Within PET-OMAD-S (machine-learned potential), a silver atom occupying a tantalum lattice site in A15 Ta$_{3}$Au (1 out of 24) is found to have a substitution energy of 1.11 eV.
Hf8Ni4As3P [Cm] was studied in HSE06, where its calculated band gap equals 0.00 eV.